The Vac_Bi⁰ defect (site 2 of 2) in monoclinic Bi₂Sb₂SeTe₅ (#8) (30 atoms per supercell, pure elements as reference) was studied in PET-OMat-S+D3(BJ) (machine-learned potential), where its formation energy equals 2.1 eV.
Within GGA-PBEsol, the Asᵢ⁰ defect in monoclinic Al₂Ga₂P₃As (#6) (32 atoms per supercell, pure elements as reference) is found to have a formation energy of 3.7 eV.
Within PET-OMat-S (machine-learned potential), the Vac_Sb⁰ defect (next to 5 Co, 4 Fe and 2 W) in orthorhombic Co₂FeWSb₂ (#51) (24 atoms per supercell, pure elements as reference) is found to have a formation energy of -0.2 eV.
A neutral Li interstitial in Al5P2As3 (R3m) (40-atom cell, from the pure elements) was studied in GGA-PBE (remark: doubtful: it includes the strain energy of another functional's geometry), where its formation energy equals 0.4 eV.
A neutral H interstitial in W2B (I4/mcm) (under -2% of biaxial strain in the (001) plane, 24-atom cell, B-rich) was studied in WC (remark: doubtful: it includes the strain energy of another functional's geometry), where its formation energy equals 0.5 eV.
Within r²SCAN, the Vac_S⁰ defect in orthorhombic Pt₃PdS₄ (#69) (24 atoms per supercell, pure elements as reference) is found to have a formation energy of 3.6 eV.
Within GGA-PBE, the Vac_Sn⁰ defect in cubic SnAgLi₂ (#225) (32 atoms per supercell, pure elements as reference) is found to have a formation energy of 0.9 eV.
The Vac_N⁰ defect (site 3 of 4) in rhombohedral GeSi₂N₄ (#160) (28 atoms per supercell, pure elements as reference) was studied in GGA-PBE, where its formation energy equals 4.8 eV.
A neutral Ru vacancy in FeSi-type RuSi (P213) (32-atom cell, Si-rich) was studied in GGA-PBE, where its formation energy equals 0.3 eV.
A neutral Mo vacancy in A15 Mo3Si (Pm-3n) (32-atom cell, Si-rich) was studied in DFT-LDA (remark: doubtful: it includes the strain energy of another functional's geometry), where its formation energy equals 2.4 eV.
Within PET-OMat-S (machine-learned potential), the Vac_S⁰ defect (site 4 of 4) in monoclinic Zn₃S₂Se (#8) (36 atoms per supercell, pure elements as reference) is found to have a formation energy of 3.7 eV.
Within BLYP, the Vac_O⁰ defect (site 2 of 2) in tetragonal manganese chromite (#109) (28 atoms per supercell, pure elements as reference) (remark: doubtful: it includes the strain energy of another functional's geometry) is found to have a formation energy of 4.5 eV.
Within rev-vdW-DF2, the Oᵢ⁰ defect in trigonal PtSeS (#156) (36 atoms per supercell, pure elements as reference) is found to have a formation energy of -0.1 eV.
The Vac_Sc⁰ defect in tetragonal AlScN₂ (#115) (32 atoms per supercell, pure elements as reference) was studied in r²SCAN (remark: doubtful: it includes the strain energy of another functional's geometry), where its formation energy equals 8.8 eV.
The Zr_Hf⁰ defect in tetragonal Zr₃HfN₄ (#139) (32 atoms per supercell, pure elements as reference) was studied in PET-OMat-S (machine-learned potential), where its formation energy equals 0.0 eV.
The Vac_Se⁰ defect (site 3 of 3) in trigonal Ga₄TeSe₃ (#156) (32 atoms per supercell, pure elements as reference) was studied in DFT-LDA (remark: doubtful: it includes the strain energy of another functional's geometry), where its formation energy equals 3.2 eV.
Measurements on Mg (P63/mmc) find a vacancy formation energy of 0.9 eV. Within LAK, the Vac_Mg⁰ defect in face-centered cubic magnesium (36 atoms per supercell, pure elements as reference) (remark: doubtful: it includes the strain energy of another functional's geometry) is found to have a formation energy of 1.0 eV.
A neutral Sn-on-Li antisite (site 1 of 6) in Li7Sn2 (Cmmm) (36-atom cell, Li-rich) was studied in LAK (remark: doubtful: it includes the strain energy of another functional's geometry), where its formation energy equals 2.8 eV.
The Vac_Hf⁰ defect in t-hafnium oxide (supercell of 24 atoms, under hafnium-rich conditions) was studied in MACE-MPA-0 (machine-learned potential), where its formation energy equals 16.3 eV.
Within r2SCAN+rVV10, a neutral As vacancy in LuAsO4 (I41/amd) (48-atom cell, from the pure elements) (remark: doubtful: it includes the strain energy of another functional's geometry) is found to have a formation energy of 9.8 eV.
Within DFT-LDA, a neutral Hg vacancy (site 2 of 3) in Cd3Hg3S2Se4 (P3m1) (36-atom cell, from the pure elements) (remark: doubtful: it includes the strain energy of another functional's geometry) is found to have a formation energy of 2.5 eV.
The Vac_Ni⁰ defect in tetragonal potassium tetrafluoronickelate(II) (#139) (28 atoms per supercell, pure elements as reference) was studied in r²SCAN (remark: doubtful: it includes the strain energy of another functional's geometry), where its formation energy equals 4.8 eV.
Within SevenNet-l3i5 (machine-learned potential), the Vac_Al⁰ defect (11-fold site) in orthorhombic Al₃Hf₂ (#43) (supercell of 30 atoms, under hafnium-rich conditions) is found to have a formation energy of 1.0 eV.
Within GGA-PBEsol, the Ge_Si⁰ defect in monoclinic GeSiO₄ (#4) (24 atoms per supercell, pure elements as reference) (remark: doubtful) is found to have a formation energy of 3.5 eV.
Within r²SCAN, the Vac_N⁰ defect (site 2 of 2) in trigonal MoTaN₂ (#164) (32 atoms per supercell, pure elements as reference) (remark: doubtful: it includes the strain energy of another functional's geometry) is found to have a formation energy of 2.7 eV.
A neutral Te vacancy (site 1 of 3) in SnGe3Te4 (Cm) (24-atom cell, from the pure elements) was studied in BLYP (remark: doubtful: it includes the strain energy of another functional's geometry), where its formation energy equals 0.7 eV.
The Arᵢ⁰ defect in hexagonal Cu₂Th (#191) (supercell of 36 atoms, under copper-rich conditions) was studied in PET-MAD-S 1.6 (machine-learned potential), where its formation energy equals 4.6 eV.
Within DFT-LDA, the Ni_Mo⁰ defect (next to 8 Al and 2 Cu) in tetragonal Al₈NiCuMo₂ (#123) (24 atoms per supercell, pure elements as reference) (remark: doubtful: it includes the strain energy of another functional's geometry) is found to have a formation energy of 1.0 eV.
Within PBE+D3(BJ), the Vac_P⁰ defect (next to 3 W) in trigonal MoWP₂Cl₂ (#156) (24 atoms per supercell, pure elements as reference) is found to have a formation energy of 2.8 eV.
Within PBEsol+D3(BJ), the Vac_Te⁰ defect in tetragonal Zn₂SeTe (#115) (32 atoms per supercell, pure elements as reference) (remark: doubtful: it includes the strain energy of another functional's geometry) is found to have a formation energy of 3.1 eV.
Within SevenNet-0 (machine-learned potential), a neutral Se-on-W antisite (site 3 of 3) in W3MoS4Se4 (Pmm2) (24-atom cell, from the pure elements) (remark: doubtful: it includes the strain energy of another functional's geometry) is found to have a formation energy of 4.0 eV.
Within PBE+D3(BJ), the Se_Te⁰ defect (site 2 of 3) in trigonal V₂SeTe₃ (#156) (24 atoms per supercell, pure elements as reference) is found to have a formation energy of -0.6 eV.